- TiGe₂ (I4/mmm), on the lattice of WGe2: HSE06 density of states within about 0.2 eV of the Fermi level 0.643 states/eV per atom, mean Fermi velocity 5.830 10⁵ m/s
- BaMgAg2Au3 (C2): HSE06 density of states within about 0.2 eV of the Fermi level 0.304 states/eV per atom
- CuFeS₂ (I4̄): OFR2 density of states within about 0.2 eV of the Fermi level 0.172 states/eV per atom, largest spin moment on one atom 3.003 μB [lab value: CuFeS2 (I-42d): ordered moment 3.85 μB (for Fe)]
- ScCr₅ (C2/m): HISS density of states within about 0.2 eV of the Fermi level 0.640 states/eV per atom